{"formula": "ZnGa6SiN8", "sg": "P-42m", "xc": "DFT (PBEsol)", "formation enthalpy [eV per atom]": -0.61}